{"formula": "CuZn2ScO4", "sg": "P-3m1", "xc": "r2SCAN+rVV10", "heat of formation [eV atom⁻¹]": -2.14}